## InS (indium(II) sulfide) (#225), partner: SrTiO3(001), face: (1 0 0)
r2SCAN results
r²SCAN work of adhesion Wad with SrTiO3(001): 0.77 J m-2
wetting ratio on SrTiO3(001) (r2SCAN): 1.34